Sn2Ge2TeSe3, sheet / RPBE (remark: doubtful: it includes the strain energy of another functional's geometry) / mixing energy relative to isostructural SnGeSe2 and SnGeTe2 sheets 19.87 meV per atom